Simulation summary

TASK predicts that a Ga vacancy near the interface of Al2SiO5 on GaN(0001) (6.1 Å into the GaN from interface 1, the Ga face, (0001), of GaN against Al2SiO5, at a site bonded to 4 N) (remark: one site in one model; a metastable level in HSE06; the defect moves or rebonds away from this site; not converged with the cell's size; the same calculation in HSE06 missed its lab check) has a (+3/+2) charge transition level above the VBM of GaN of 0.50 eV. HISS predicts that V_N near the Si3N4/GaN(1-100) interface (2.5 Å deep in the a-Si3N4 layer measured from interface 2, bonded to 3 Si) (remark: one site in one model; a metastable level in HSE06; the same calculation in HSE06 missed its lab check) has a (+2/+1) charge transition level above the VBM of GaN of 1.06 eV. HSE06 predicts that V_O near the HfO2/GaN(0001) interface (3.9 Å into amorphous HfO2 from interface 2 (N face, (000-1), of GaN), site bonded to 4 Hf) (remark: one site in one model; a metastable level; this method missed its lab check) has a (+1/0) charge transition level above the VBM of GaN of 2.67 eV, a trap depth below the GaN conduction band edge, +1/0 transition of 0.54 eV, a (+1/0) charge transition level above the VBM of amorphous HfO2 of 3.55 eV and an E_c − E(+1/0), amorphous HfO2 of 2.01 eV. TASK gives N replacing O near the interface of SiO2 on the polar GaN surfaces (Ga-face (0001) GaN/a-SiO2 interface 1, site 1.3 Å into the SiO2, bonded to 1 Ga + 1 Si) (remark: one site in one model; one charge is only metastable; includes a wider rearrangement of the stack; the same calculation in HSE06 missed its lab check) a (+2/+1) charge transition level above the VBM of GaN of -0.24 eV.